DFT results

OH-terminated α-cristobalite SiO2(101) with 4.9 single Si-OH groups per nm², band of the bend of OH bonded to Si (mixed with the Si-O stretch of OH bonded to Si; the higher in wavenumber of 2 such; one mode per cell) at the reacting site after the step O-HfCl3* + HCOOH → O-HfCl2(O2CH)* + HCl (earlier: HfCl4 binds at O-H and loses Cl as HCl), 1.6 nm² supercell | DFT-PBEsol (remark: not checked against measurements; another conformer than in r2SCAN+rVV10; the product may have lower forms) | infrared band strength per cell for out-of-plane polarisation: 19 km/mol